{"formula": "oxidative addition reaction RuCl2(CO)2 + N2H4 → Ru(NH2)2Cl2(CO)2 in the gas phase", "xc": "CCSD(T)//ωB97X-D3(BJ)", "remark": "the same calculation in ωB97M-V missed its lab check on transition metals' reaction enthalpies", "reaction enthalpy at 298 K [kJ/mol]": -110.8}
{"formula": "the gas-phase ion-pair formation e⁻ + Mo(NtBu)Br → MoBr⁻ + NtBu⁺ (rearranged) + e⁻", "xc": "CCSD(T)//ωB97X-D3(BJ)", "remark": "not checked against measurements; some of this molecule's thresholds have a large triples correction", "thermochemical threshold energy at 0 K [eV]": 9.72}